Computed values

| formula | space group | theory | real part of the relative permittivity at 633 nm | dielectric loss factor ε″ at 633 nm wavelength |
|---|---|---|---|---|
| CuInZr | F-43m | r2SCAN | 11 | 18 |